1. In4Al2As3Bi3 (P3m1): HISS+SOC (remark: doubtful: the gap is so narrow that the bands may be crossed or inverted) calculated lowest direct bandgap 0.062 eV
2. Zr2TiSSe5 (Cm, #8), at 1 GPa: rVV10 min. optical phonon freq. at Γ (imag. as negative) -54.45 cm^-1
3. LuScSi2O7 (C2, #5): r²SCAN mean bond length between the Sc site and its 6 nearest neighbours 2.122 angstrom
4. zinc blende GaN (F-43m, #216), uniaxial strain ε = +3% along [111]: PET-OMat-S (machine-learned potential) strain energy E_s 10.63 meV/atom, applied uniaxial stress (σ > 0 for tension) 9.775 GPa
5. K2SBr6 (Fm-3m, #225): WC electron effective mass m* 0.29 m₀
6. Al2PSb (P-4m2), +2% biaxial strain in the (110) plane, other dimensions held: optPBE-vdW strain energy E_s 8.388 meV/atom, average in-plane stress (σ_xx + σ_yy)/2 (tensile > 0) 2.578 GPa
7. SnSi4Ge2C (Pm), -1% biaxial strain in the (001) plane: optPBE-vdW calculated band gap 0.00 eV
8. Y3Rh2Ag (P4/mmm, #123), -0.75% isotropic strain within the (001) plane: GGA-PBEsol (remark: doubtful) electronic density of states near the Fermi level (within about 0.2 eV) 0.730 states/eV per atom
9. L12 VPd3: HSE magnetic moment 0.57 μB/atom
10. TaVSi2As2 (P4mm, #99): GGA-PBEsol min. optical phonon freq. at Γ (imag. as negative) 108.1 cm^-1
11. TaPt (P4/nmm, #129): r²SCAN volume 16.7 Å³/atom
12. LaInS2 (R-3m): WC volume 27.8 Å³/atom